[B3LYP-D4/C-PCM] second transition state in the aqueous oxidation of the Si-P bond of SiH2(OH)-PH2 (a cluster model of phosphorus-doped silicon) by ClO⁻, 3 further explicit waters, etchant at 1 mol/L, multistep oxidation; at this point: P-O forms, Si-P breaks and O-Cl breaks: Si-P distance (bond to the leaving group) = 2.364 Å, magnitude of the imaginary frequency = 242 cm-1
[B3LYP-D4/C-PCM] second transition state in the aqueous cleavage of the Si-P bond of SiF3-PH2 (a cluster model of phosphorus-doped silicon) by HF2⁻, 3 further explicit waters, etchant at 1 mol/L, associative path; at this point: Si-F forms and H transfer: Si-P distance (bond to the leaving group) = 2.316 Å, magnitude of the imaginary frequency = 102 cm-1, Si-F distance (forming bond) = 2.408 Å, angle between the forming bond and the bond to the leaving group = 83 degrees
[B3LYP-D4/C-PCM] third transition state in the aqueous cleavage of the Si-P bond of Si(OH)3-PH2 (a cluster model of phosphorus-doped silicon) by F⁻, 3 further explicit waters, etchant at 1 mol/L, associative path; at this point: H transfer: Si-P distance (bond to the leaving group) = 3.969 Å, magnitude of the imaginary frequency = 1106 cm-1
[B3LYP-D4/C-PCM] second transition state in the aqueous oxidation of the Si-P bond of SiH2(OH)-PH2 (a cluster model of phosphorus-doped silicon) by H2O2 with NH3, 3 further explicit waters, etchant at 1 mol/L, its parts already together, multistep oxidation; at this point: P-O forms, Si-P breaks, O-O breaks and H transfer: Si-P distance (bond to the leaving group) = 2.459 Å, magnitude of the imaginary frequency = 307 cm-1
[B3LYP-D4/C-PCM] first intermediate in the aqueous cleavage of the Si-P bond of SiH2(OH)-PH2 (a cluster model of phosphorus-doped silicon) by F⁻ with NH4⁺, 3 further explicit waters, etchant at 1 mol/L, its parts already together, associative path; at this point: adduct: Si-P distance (bond to the leaving group) = 2.292 Å, Si-F distance (new bond) = 1.840 Å, angle between the new bond and the bond to the leaving group = 87 degrees